[DD-PBE0] Cl on O's site in amorphous In-Zn oxide (In:Zn = 1:1), at an O site originally bonded to Zn at 1.93 Å, In at 2.11 Å, In at 2.13 Å, In at 2.62 Å (remark: a learned potential made the glass; not checked against measurements; one site in one model; includes a lasting rearrangement of the glass): O vacancy filling energy relative to ½Cl2 (q = 0 empty, q = +1 filled, E_F at the CBM, negative if exothermic) = -2.24 eV, O vacancy filling energy relative to ½Cl2 (q = +2 empty, q = +1 filled, E_F at the CBM, negative if exothermic) = -2.81 eV
[HSE06 (relaxed in HSE06)] F_O defect in a-In-Ga-O (In/Ga = 1/5), at the oxygen site whose three bonds to gallium measured 1.84, 1.90 and 1.98 Å before defect formation (remark: a learned potential made the glass; not checked against measurements; one site in one model): O vacancy filling energy relative to ½F2 (q = 0 empty, q = +1 filled, E_F at the CBM, negative if exothermic) = -3.98 eV, O vacancy filling energy relative to ½F2 (q = +2 empty, q = +1 filled, E_F at the CBM, negative if exothermic) = -4.39 eV
[DD-PBE0] Cl on O's site in amorphous In-Ga oxide (In:Ga = 3:1), at an O site originally bonded to In at 2.15 Å, In at 2.16 Å, In at 2.17 Å, In at 2.21 Å (remark: a learned potential made the glass; not checked against measurements; one site in one model): O vacancy filling energy relative to ½Cl2 (q = 0 empty, q = +1 filled, E_F at the CBM, negative if exothermic) = -1.12 eV, O vacancy filling energy relative to ½Cl2 (q = +2 empty, q = +1 filled, E_F at the CBM, negative if exothermic) = -1.72 eV
[HSE06] N_O in low-density a-InGaZnO4 (5.24 g/cm³), O site with d(O–Ga) = 1.83 Å, d(O–Zn) = 1.98 Å, d(O–In) = 2.05 Å in the defect-free cell (remark: a learned potential made the glass; not checked against measurements, and a related check on crystals missed; one site in one model): O vacancy filling energy relative to ½N2 (q = 0 empty, q = -1 filled, E_F at the CBM, negative if exothermic) = 0.75 eV, O vacancy filling energy relative to ½N2 (q = +2 empty, q = -1 filled, E_F at the CBM, negative if exothermic) = -0.40 eV
[DD-PBE0] single Cl-for-O substitution in an amorphous oxide with cation composition In:Ga:Zn = 1:3:2, at an O position whose bonds measured 1.84 and 1.85 Å to Ga and 1.99 Å to Zn before the defect was introduced (remark: a learned potential made the glass; not checked against measurements; one site in one model): O vacancy filling energy relative to ½Cl2 (q = 0 empty, q = +1 filled, E_F at the CBM, negative if exothermic) = -0.78 eV, O vacancy filling energy relative to ½Cl2 (q = +2 empty, q = +1 filled, E_F at the CBM, negative if exothermic) = -2.73 eV
[DD-PBE0] F on O's site in amorphous Ga2O3, mean over sites (remark: a learned potential made the glass; not checked against measurements): O vacancy filling energy relative to ½F2 (q = 0 empty, q = +1 filled, E_F at the CBM, negative if exothermic) = -3.17 eV, O vacancy filling energy relative to ½F2 (q = +2 empty, q = +1 filled, E_F at the CBM, negative if exothermic) = -5.86 eV
[HSE06 (relaxed in HSE06)] Cl_O defect in a-Ga-Zn-O (Ga/Zn = 1/2), O site, first-shell Zn at 1.90, 1.92, 1.95 and 2.04 Å in the undefected cell (remark: a learned potential made the glass; not checked against measurements; one site in one model; includes a lasting rearrangement of the glass): O vacancy filling energy relative to ½Cl2 (q = 0 empty, q = +1 filled, E_F at the CBM, negative if exothermic) = -1.41 eV, O vacancy filling energy relative to ½Cl2 (q = +2 empty, q = +1 filled, E_F at the CBM, negative if exothermic) = -2.23 eV
[HISS] single N-for-O substitution in an amorphous oxide with cation composition In:Ga:Zn = 3:1:1, O site, d(O–Zn) = 1.96, 2.06, 2.14 Å and d(O–In) = 2.08 Å in the defect-free cell (remark: a learned potential made the glass; not checked against measurements, and a related check on crystals missed; one site in one model): O vacancy filling energy relative to ½N2 (q = 0 empty, q = -1 filled, E_F at the CBM, negative if exothermic) = 0.59 eV, O vacancy filling energy relative to ½N2 (q = +2 empty, q = -1 filled, E_F at the CBM, negative if exothermic) = 0.22 eV
[HISS] F on O's site in amorphous In-Ga oxide (In:Ga = 1:2), mean over sites (remark: a learned potential made the glass; not checked against measurements): O vacancy filling energy relative to ½F2 (q = 0 empty, q = +1 filled, E_F at the CBM, negative if exothermic) = -4.23 eV, O vacancy filling energy relative to ½F2 (q = +2 empty, q = +1 filled, E_F at the CBM, negative if exothermic) = -5.28 eV
[DD-PBE0] single F-for-O substitution in an amorphous oxide with cation composition In:Ga:Zn = 3:1:2, O site, first-shell In at 2.08, 2.16, 2.20 and 2.28 Å in the undefected cell (remark: a learned potential made the glass; not checked against measurements; one site in one model): O vacancy filling energy relative to ½F2 (q = 0 empty, q = +1 filled, E_F at the CBM, negative if exothermic) = -3.67 eV, O vacancy filling energy relative to ½F2 (q = +2 empty, q = +1 filled, E_F at the CBM, negative if exothermic) = -5.03 eV
[HSE06 (relaxed in HSE06)] single F-for-O substitution in an amorphous oxide with cation composition In:Ga:Zn = 2:3:1, 4-fold O site, pre-defect distances 1.86/2.06 Å to Ga and 2.20/2.23 Å to In (remark: a learned potential made the glass; not checked against measurements; one site in one model): O vacancy filling energy relative to ½F2 (q = 0 empty, q = +1 filled, E_F at the CBM, negative if exothermic) = -4.03 eV, O vacancy filling energy relative to ½F2 (q = +2 empty, q = +1 filled, E_F at the CBM, negative if exothermic) = -4.54 eV
[HISS] Cl_O defect in a-In-Ga-O (In/Ga = 1/1), 4-fold O site, pre-defect distances 1.98/2.04 Å to Ga and 2.16/2.54 Å to In (remark: a learned potential made the glass; not checked against measurements; one site in one model): O vacancy filling energy relative to ½Cl2 (q = 0 empty, q = +1 filled, E_F at the CBM, negative if exothermic) = -2.73 eV, O vacancy filling energy relative to ½Cl2 (q = +2 empty, q = +1 filled, E_F at the CBM, negative if exothermic) = -3.31 eV